Calculated properties

hybrid DFT (HSE06) run on tetragonal CaNiPN [P4/nmm, No. 129] finished: calculated bandgap energy = 0.00 eV
r2SCAN+SOC run on tetragonal Ca2Zn7In [P-4m2, No. 115], substitutional nickel impurity at the zinc site (site 3 of 5), 14.3% Ni doping finished: density of states within about 0.4 eV of the Fermi energy = 0.489 states/eV per atom
hybrid DFT (HSE06) run on monoclinic CrFeSb4 [P2/m, No. 10] finished: density of states within about 0.2 eV of the Fermi energy = 0.141 states/eV per atom, spin polarisation near the Fermi level = -19.32 %, maximum site-projected spin moment = 3.559 Bohr magnetons
DFT-LDA run on hexagonal NaGeP [P6_3mc, No. 186], (11-20)-oriented surface, 5.4 Å slab finished: E_vac − E_CBM = 3.07 eV
BEEF-vdW run on InGa6As5Sb2 [Imm2], neutral Ga vacancy (site 5 of 6), 28-atom cell, from the pure elements finished: formation enthalpy = 1.64 eV
DFT (PBEsol) run on orthorhombic W2Ru2CuNi3 [Fmmm, No. 69] finished: mean atomic volume = 12.5 Å3/atom
DFT (r2SCAN) run on tetragonal CaMgZn2Al [I-4m2, No. 119], neutral missing aluminum atom, 25-atom simulation cell finished: average nearest-neighbor outward relaxation at the defect site = 0.049 Å, largest host-atom relaxation distance = 0.123 Å
HSE12s run on triclinic BaSn2Te3 [P-1, No. 2], (010)-oriented surface, 20.9 Å slab (remark: doubtful: it includes the strain energy of another functional's geometry) finished: surface energy σ = 0.26 J m-2
PET-OMat-S (machine-learned potential) run on rhombohedral YScAl2N4 [R3m, No. 160] finished: elastic stiffness coefficient c44 = 125.3 GPa, Hill-averaged Poisson ratio = 0.236, polycrystalline longitudinal sound velocity = 8.774 km s⁻¹, transverse acoustic velocity vT in polycrystalline form = 5.159 km s⁻¹, Debye temperature (elastic) = 771.3 K
HISS run on tetragonal SrAu4ZnIn [I-4m2, No. 119], (100)-oriented surface, 10.6 Å slab finished: work function Φ = 4.54 eV
DFT-LDA run on monoclinic Hf2Zr2SnS10 [C2/m, No. 12], two-dimensional crystal, 1L nanosheet (remark: doubtful: it includes the strain energy of another functional's geometry) finished: formation energy per atom = -1.46 eV atom⁻¹
DFT (PBEsol) run on rhombohedral MgPtO3 [R3c, No. 161], (11-20)-oriented surface, 7.7 Å slab finished: work function Φ = 6.08 eV